First-principles data

r2SCAN predicts that Ca₂AgP [P2₁/m] has an effective electron mass at 2° to the ab-plane normal of 0.13 m0, an electron effective mass along b of 1.0 m0 and an effective electron mass at 2° to the a direction of 1.0 m0.

r2SCAN+rVV10 predicts that Cs2NaYAt6 [Fm-3m] has a number of electrons in occupied 5p states per Cs atom of 6.0, a DOS-weighted average of E − E_VBM over occupied Cs 5p states of -7.99 eV, a number of electrons in occupied 4d states per Y atom of 1.8, a DOS-weighted average of E − E_VBM over occupied Y 4d states of -2.14 eV, a number of electrons in occupied 6p states per At atom of 5.5 and a DOS-weighted average of E − E_VBM over occupied At 6p states of -1.31 eV.